Simulation summary

We ran rev-vdW-DF2 on Ru in place of one Ni atom in the top plane of the ferromagnetic Ni(100) surface and found that its height of Ru above the clean surface's top atoms is 0.13 Å, its displacement of Ru from the lattice site is 0.13 Å, its distance from Ru to the nearest Ni is 2.49 Å, its Bader charge of Ru is -0.03 e, its change in the slab's magnetic moment is 0.9 μB and its largest displacement of a host atom is 0.03 Å.

When Ru in place of one Ni atom 3.8 Å below the Ni-terminated δ-Ni2Si(100) surface (axes b < a < c) is calculated with rev-vdW-DF2, the height of Ru above the clean surface's top atoms is -3.62 Å, the displacement of Ru from the lattice site is 0.16 Å, the distance from Ru to the nearest Si is 2.33 Å, the distance from Ru to the nearest Ni is 2.64 Å, the Bader charge of Ru is -0.84 e and the largest displacement of a host atom is 0.21 Å.

When substitutional Ru at the Pt site 4.0 Å below the Si-terminated PtSi(011) surface (b < a < c setting) is calculated with rev-vdW-DF2, the height of Ru above the clean surface's top atoms is -3.94 Å, the displacement of Ru from the lattice site is 0.03 Å, the distance from Ru to the nearest Si is 2.36 Å, the distance from Ru to the nearest Pt is 2.88 Å, the Bader charge of Ru is -0.70 e and the largest displacement of a host atom is 0.12 Å.

When the θ-CuAl<sub>2</sub>(001) slab with one Ru atom substituted at the Cu site 1.0 Å below its Al-terminated surface is calculated with rev-vdW-DF2, the height of Ru above the clean surface's top atoms is -0.92 Å, the displacement of Ru from the lattice site is 0.06 Å, the distance from Ru to the nearest Al is 2.50 Å, the distance from Ru to the nearest Cu is 2.58 Å, the Bader charge of Ru is -3.50 e and the largest displacement of a host atom is 0.27 Å.

We ran rev-vdW-DF2 on Ru in place of one Ti atom 4.2 Å below the Al-terminated γ-TiAl(110) surface (indices of the four-atom cell) and found that its height of Ru above the clean surface's top atoms is -4.16 Å, its displacement of Ru from the lattice site is 0.00 Å, its distance from Ru to the nearest Ti is 2.74 Å, its distance from Ru to the nearest Al is 2.78 Å, its Bader charge of Ru is -2.10 e and its largest displacement of a host atom is 0.10 Å.

We ran rev-vdW-DF2 on substitutional Ru at the Ni site 3.8 Å below the Si-terminated NiSi<sub>2</sub>(111) surface and found that its height of Ru above the clean surface's top atoms is -3.80 Å, its displacement of Ru from the lattice site is 0.01 Å, its distance from Ru to the nearest Si is 2.40 Å, its Bader charge of Ru is -1.44 e and its largest displacement of a host atom is 0.10 Å.

We ran rev-vdW-DF2 on substitutional Ru at the Co site 3.8 Å below the Si-terminated CoSi<sub>2</sub>(111) surface (remark: a whole plane shifted sideways, so it may depend on the slab's size) and found that its height of Ru above the clean surface's top atoms is -3.47 Å, its displacement of Ru from the lattice site is 0.31 Å, its distance from Ru to the nearest Si is 2.34 Å, its Bader charge of Ru is -1.40 e and its largest displacement of a host atom is 0.51 Å.

We ran rev-vdW-DF2 on a single Ru_Si defect 0.4 Å beneath the Si-terminated NbSi<sub>2</sub>(10-12) surface and found that its height of Ru above the clean surface's top atoms is -0.25 Å, its displacement of Ru from the lattice site is 0.26 Å, its distance from Ru to the nearest Si is 2.48 Å, its distance from Ru to the nearest Nb is 2.57 Å, its Bader charge of Ru is -0.72 e and its largest displacement of a host atom is 0.60 Å.

We ran rev-vdW-DF2 on a single Ru_Si defect 2.7 Å beneath the Si-terminated IrSi(011) surface (b < a < c setting) (remark: a whole plane shifted sideways, so it may depend on the slab's size) and found that its height of Ru above the clean surface's top atoms is -2.52 Å, its displacement of Ru from the lattice site is 0.17 Å, its distance from Ru to the nearest Ir is 2.44 Å, its distance from Ru to the nearest Si is 2.74 Å, its Bader charge of Ru is 0.30 e and its largest displacement of a host atom is 0.44 Å.

When a substitutional Ru atom in the top layer of Ti(0001) is calculated with rev-vdW-DF2 (remark: magnetic, but relaxed without spin), the height of Ru above the clean surface's top atoms is -0.41 Å, the displacement of Ru from the lattice site is 0.70 Å, the distance from Ru to the nearest Ti is 2.45 Å, the Bader charge of Ru is -1.83 e and the largest displacement of a host atom is 0.24 Å.

We ran rev-vdW-DF2 on Ru in place of one N atom 0.8 Å below the N-terminated ε-TaN(10-11) surface (ruthenium relaxes away from the ideal site) and found that its height of Ru above the clean surface's top atoms is 0.21 Å, its displacement of Ru from the lattice site is 1.11 Å, its distance from Ru to the nearest N is 2.28 Å, its distance from Ru to the nearest Ta is 2.49 Å, its Bader charge of Ru is -0.84 e and its largest displacement of a host atom is 0.15 Å.

When a single ruthenium solute atom on a substitutional site 4.6 Å below the (100) surface of tungsten is calculated with rev-vdW-DF2, the height of Ru above the clean surface's top atoms is -4.67 Å, the displacement of Ru from the lattice site is 0.02 Å, the distance from Ru to the nearest W is 2.75 Å, the Bader charge of Ru is -0.66 e and the largest displacement of a host atom is 0.04 Å.

We ran rev-vdW-DF2 on a single Ru_Si defect 0.4 Å beneath the Si-terminated ZrSi<sub>2</sub>(021) surface (axes c < a < b, Ru relaxes off the site) and found that its height of Ru above the clean surface's top atoms is -2.22 Å, its displacement of Ru from the lattice site is 1.81 Å, its distance from Ru to the nearest Si is 2.27 Å, its Bader charge of Ru is -1.67 e and its largest displacement of a host atom is 0.36 Å.

When Si/Ti-terminated Ti<sub>5</sub>Si<sub>3</sub>(0001) with one Ti atom 0.2 Å below the surface replaced by Ru is calculated with rev-vdW-DF2, the height of Ru above the clean surface's top atoms is -0.57 Å, the displacement of Ru from the lattice site is 0.48 Å, the distance from Ru to the nearest Si is 2.46 Å, the distance from Ru to the nearest Ti is 2.65 Å, the Bader charge of Ru is -1.03 e and the largest displacement of a host atom is 0.12 Å.

We ran rev-vdW-DF2 on Ru in place of one Si atom 2.6 Å below the Si-terminated MnP-type RhSi(011) surface (axes b < a < c) and found that its height of Ru above the clean surface's top atoms is -2.37 Å, its displacement of Ru from the lattice site is 0.33 Å, its distance from Ru to the nearest Si is 2.40 Å, its distance from Ru to the nearest Rh is 2.56 Å, its Bader charge of Ru is -0.18 e and its largest displacement of a host atom is 0.47 Å.

When Al/Ir-terminated IrAl(110) with one Ir atom 4.4 Å below the surface replaced by Ru is calculated with rev-vdW-DF2, the height of Ru above the clean surface's top atoms is -4.43 Å, the displacement of Ru from the lattice site is 0.00 Å, the distance from Ru to the nearest Al is 2.57 Å, the distance from Ru to the nearest Ir is 2.99 Å, the Bader charge of Ru is -1.68 e and the largest displacement of a host atom is 0.04 Å.

When the Ru_Co defect 4.3 Å beneath the Co/Si-terminated (100) surface of CoSi is calculated with rev-vdW-DF2, the height of Ru above the clean surface's top atoms is -4.30 Å, the displacement of Ru from the lattice site is 0.05 Å, the distance from Ru to the nearest Si is 2.37 Å, the distance from Ru to the nearest Co is 2.73 Å, the Bader charge of Ru is -1.05 e and the largest displacement of a host atom is 0.10 Å.

When substitutional Ru at the Ta site 3.3 Å below the Si-terminated TaSi<sub>2</sub>(10-12) surface is calculated with rev-vdW-DF2, the height of Ru above the clean surface's top atoms is -3.45 Å, the displacement of Ru from the lattice site is 0.17 Å, the distance from Ru to the nearest Si is 2.49 Å, the Bader charge of Ru is -0.66 e and the largest displacement of a host atom is 0.27 Å.

When a single Ru_Sc defect 4.8 Å beneath the Sc-terminated ScSi(010) surface (axes c < a < b) is calculated with rev-vdW-DF2 (remark: run without spin, though it may be magnetic), the height of Ru above the clean surface's top atoms is -4.90 Å, the displacement of Ru from the lattice site is 0.08 Å, the distance from Ru to the nearest Si is 2.56 Å, the Bader charge of Ru is -0.49 e and the largest displacement of a host atom is 0.26 Å.